{"compound": "VTe2", "system": "2D sheet, +0.75% in-plane uniaxial strain perpendicular to the shortest lattice vector", "method": "PBE", "magnetic moment [μB/atom]": 0.31}